DFT results

Within ωB97M-V/SMD//B3LYP-D4, the intermediate in the aqueous cleavage of the Si-H bond of Si(OSiH3)(SiH3)2-H (a cluster model of silicon's native oxide) by HF2⁻ with NH4⁺ (3 further explicit waters, etchant at 1 mol/L, its parts already together, associative path; at this point: adduct) is found to have a Wiberg index of the scissile Si–H bond to the leaving group of 0.91, a net atomic charge of the silicon centre from intrinsic atomic orbitals of 0.69 e, a q_IAO(leaving H) of -0.16 e and a new-bond Si–F Wiberg index of 0.34.
Within ωB97M-V/SMD//B3LYP-D4, the first transition state in the aqueous cleavage of the Si-H bond of Si(SiH3)2(OH)-H (a cluster model of silicon) by HF with H3O⁺ (3 further explicit waters, etchant at 1 mol/L, its parts already together, associative path; at this point: Si-F forms and 2 H transfers) is found to have a Wiberg index of the scissile Si–H bond to the leaving group of 0.93, a net atomic charge of the silicon centre from intrinsic atomic orbitals of 0.59 e, a q_IAO(leaving H) of -0.13 e and a Wiberg bond index of the forming Si–F bond of 0.15.